Simulation summary

1. tetragonal Mg2MoPd9 [P4/mmm], substitutional cadmium impurity at the magnesium site (CdMg), 1/8 substitution: PBEsol substitution energy 0.8 eV
2. orthorhombic MoTa7 [Pmmm]: HSE06 density of states within about 0.4 eV of the Fermi level 0.924 states/eV per atom
3. orthorhombic O4VW(010) surface [Pbcn], 5.5-Å-thick slab: r2SCAN (remark: not the ground state) surface energy 1.2 J/m2
4. triclinic Ni2PtRuSi8 [P-1], substitutional cobalt impurity at the nickel site (CoNi), 1/6 substitution: PET-OMat-S (machine-learned potential) substitution energy -0.3 eV
5. hexagonal CuF3 [P6_322], neutral fluorine monovacancy (VF), 24-atom simulation cell, Cu-rich chemical potentials: MACE-MPA-0 (machine-learned potential) formation energy -1.0 eV
6. monoclinic Fr3Lu2S6Y [C2/m]: PBEsol calculated band gap 1.8 eV
7. trigonal Mo3S2Se6Ti [P3m1], substitutional chromium impurity at the molybdenum site (CrMo) (site 2 of 3), 1/12 substitution: r2SCAN+rVV10 density of states within about 0.4 eV of the Fermi level 0.127 states/eV per atom
8. tetragonal Ni9SbSn2 [I4/mmm], neutral tin monovacancy (VSn), 48-atom simulation cell: HSE06 density of states within about 0.4 eV of the Fermi level 0.488 states/eV per atom
9. monoclinic Hg2Se2Te3Zn3 [Cm], neutral tellurium self-interstitial (Te(i)), 30-atom cell, μi = μi(pure element): r2SCAN formation energy 2.2 eV
10. trigonal PdSiZr [P31m], substitutional aluminum impurity at the silicon site (AlSi) (next to 6 Pd and 3 Zr), 1/9 substitution: r2SCAN density of states within about 0.4 eV of the Fermi level 0.468 states/eV per atom
11. tetragonal GaHfPdRu(100) surface [I-4m2], 8.4-Å-thick slab: HSEsol calculated band gap 0.0 eV
12. monoclinic B2Ca3IrNi6 [C2/m], substitutional gallium impurity at the boron site (GaB), 1/6 substitution: r2SCAN lattice constant a 8.873 Å, lattice constant b 5.121 Å, lattice constant c 7.884 Å, mean distance from the doped site to its 6 nearest neighbours 2.269 Å, change in volume per atom 2.558 %